DFT results

cubic intermetallic MgScIrNi (space group F-43m, #216), Fe at the Ir position (Fe_Ir), substituted fraction x = 1/8
functional: r2SCAN
electronic density of states near the Fermi level (within about 0.4 eV): 0.441 states/eV per atom

monoclinic AgSn₂As₃ (silver tin arsenide) (space group Cc, #9)
functional: HSE06
remark: doubtful: it includes the strain energy of another functional's geometry
formation energy: -0.05 eV atom⁻¹

Sc5SbP3Se (space group Cm)
functional: MS0
calculated band gap E_g: 0.00 eV

PbAl2ZrO6 (space group P-3m1), (11-20) surface, 3.4 Å film
functional: WC
ionization energy: 5.06 eV

tetragonal intermetallic Mg₃RhAg₂ (space group P4/mmm, #123), (110) surface plane, 11.2 Å thick film
functional: r2SCAN
work function: 4.03 eV

hexagonal intermetallic IrNi₅ (space group P-62m, #189), (10-10) surface plane, 7.5 Å thick film
functional: r2SCAN
net magnetic moment μ: 0.82 μB per atom

triclinic Hg₂Zn₅Se₂Te₅ (space group P1, #1), Bi at the Hg position (Bi_Hg) (next to 4 Te), substituted fraction x = 1/4
functional: PBEsol
energy of substitution: 1.39 eV

hexagonal Ca₃ZnAl₃Ge₂ (calcium zinc aluminum germanide) (space group P-62m, #189), (10-10) surface plane, 18.1 Å thick film
functional: MACE-MPA-0 (machine-learned potential)
surface energy: 0.85 J/m²

D03 Fe3Ga (space group Fm-3m)
functional: LDA
electronic density of states near the Fermi level (within about 0.4 eV): 1.108 states/eV per atom
spin polarisation of the electronic states near the Fermi level: -26.10 %
maximum spin magnetic moment on a single atom: 2.377 Bohr magnetons
expt.: ordered moment = 1.5 μB (for Fe, 298 K, site A)

MnN4H8Cl2 (space group C2/m), neutral Cl vacancy, 45-atom cell
functional: PBEsol+DMFT
long-time d-shell moment in the paramagnet (maximum over sites): 4.864 Bohr magnetons
maximum instantaneous local moment of a d shell: 4.877 Bohr magnetons

tetragonal intermetallic Ti₃RuZn₂ (space group P4/mmm, #123)
functional: r2SCAN
formation energy: -0.43 eV atom⁻¹

orthorhombic BaZnO₂ (barium zinc oxide) (space group Pna2₁, #33), (100) surface plane, 12.6 Å thick film
functional: r2SCAN
electron affinity (EA): 0.67 eV

hexagonal Ti₄SiC₂Sb (space group P-6m2, #187), (11-20) surface plane, 6.2 Å thick film
functional: SevenNet-0 (machine-learned potential)
surface energy: 1.64 J/m²

HfO2, (110) film, about 11 Å thick, with S for the outermost O
functional: HSE06
calculated minimum direct band gap: 0.689 eV

monoclinic Mn₃ReO₆ (manganese rhenium oxide) (space group P2₁/c, #14), (010) surface plane, 10.5 Å thick film
functional: r2SCAN+rVV10
remark: not the ground state; doubtful
net magnetic moment μ: 1.20 μB per atom

MoP (space group P3m1), Sb substituting for Mo, 1 in 18
functional: PBEsol
energy of substitution: 5.25 eV